{"compound": "Au4C9Pt2Ti12", "space_group": "R-3m", "method": "DFT (r2SCAN)", "net magnetic moment μ [μB per atom]": 0.0}
{"compound": "Al3O6Ru", "space_group": "R32", "method": "DFT (r2SCAN)", "net magnetic moment μ [μB per atom]": 0.0}
{"compound": "CdO2Tl2", "space_group": "P-3m1", "method": "DFT (r2SCAN)", "net magnetic moment μ [μB per atom]": 0.0}
{"compound": "AgInSi2As4", "space_group": "I-4", "method": "DFT (r2SCAN)", "net magnetic moment μ [μB per atom]": 0.0}
{"compound": "BaGa4O7", "space_group": "P-31c", "method": "DFT (r2SCAN)", "net magnetic moment μ [μB per atom]": 0.0}
{"compound": "Ge2N3Ta4", "space_group": "P-6m2", "method": "DFT (r2SCAN)", "net magnetic moment μ [μB per atom]": 0.0}
{"compound": "HgSc2HfS6", "space_group": "C2/m", "method": "HSEsol", "net magnetic moment μ [μB per atom]": 0.0}
{"compound": "Hf2O7Sr3", "space_group": "Ccce", "method": "DFT (r2SCAN)", "net magnetic moment μ [μB per atom]": 0.0}
{"compound": "GdO9Ta3", "space_group": "P2_1/m", "method": "DFT (r2SCAN)", "remark": "the magnetic order is undecided", "net magnetic moment μ [μB per atom]": 0.0}
{"compound": "Li3I2Br", "space_group": "Cmc21", "method": "r2SCAN+rVV10", "net magnetic moment μ [μB per atom]": 0.0}
{"compound": "Al2Hf12Ge26O74(AsO6)(AsO4)", "space_group": "P1", "method": "DFT (r2SCAN)", "net magnetic moment μ [μB per atom]": 0.0}
{"compound": "SnSe2", "space_group": "Pnma", "method": "r2SCAN+rVV10", "net magnetic moment μ [μB per atom]": 0.0}
{"compound": "F4GaIn", "space_group": "Pnma", "method": "DFT (r2SCAN)", "net magnetic moment μ [μB per atom]": 0.0}
{"compound": "Ba5Cl2O9Ru2", "space_group": "P6_3/mmc", "method": "r2SCAN+rVV10", "net magnetic moment μ [μB per atom]": 0.0}
{"compound": "MoSeS", "space_group": "P-3m1", "method": "rev-vdW-DF2", "net magnetic moment μ [μB per atom]": 0.0}
{"compound": "Ag2Ba6Hf3Li4O24Sc6Sr6Te6", "space_group": "F222", "method": "DFT (r2SCAN)", "net magnetic moment μ [μB per atom]": 0.0}